| Formula | Symmetry | Case | Theory | Remark | Result |
|---|---|---|---|---|---|
| Mo2S6Zr | Cm | ultrathin sheet, number of layers: 1 | LDA | - | D(E) averaged from about 0.2 eV below to about 0.2 eV above EF 0.576 states/eV per atom |
| W2SSe3 | P3m1 | neutral Se vacancy (site 1 of 3), 24-atom cell, from the pure elements | SevenNet-l3i5 (machine-learned potential) | doubtful: it includes the strain energy of another functional's geometry | formation enthalpy 2.27 eV |